Si2CN4 (Aea2), oxygen replacing nitrogen (O_N), on the 8b site with 1 C neighbours at a mean 1.21 Å, with chemical potentials relative to the elements of -3.17 eV for O and 0 eV for N by r2SCAN with HSE06 band edges (remark: the host itself is unstable; the chemical potentials are unsure; not checked against measurements) → energy of formation for net charge +1 with the electron chemical potential at the VBM 0.20 eV, energy of formation for net charge 0 with the electron chemical potential at the VBM 2.88 eV, energy of formation for net charge -1 with the electron chemical potential at the VBM 6.29 eV, defect formation enthalpy with the Fermi energy at midgap 2.88 eV